Computed values

Task: estimate the r²SCAN molecular dynamics result for the recoil ejection of In from the surface of pristine InAs(110) (kick along the outward normal to the In atom, which has 3 In-As bonds to the surface and lies 0.72 Å below the highest atom, 1.57 nm² cell at 0 K, one trajectory after a recoil of 6.49 eV).
Answer: restoring force on In at 16.28 fs 1.73 eV/Å, restoring force on In at 33.99 fs 2.10 eV/Å, restoring force on In at 50.29 fs 1.73 eV/Å, restoring force on In at 71.73 fs 0.54 eV/Å, restoring force on In at 94.18 fs 0.62 eV/Å and restoring force on In at 113.84 fs 0.89 eV/Å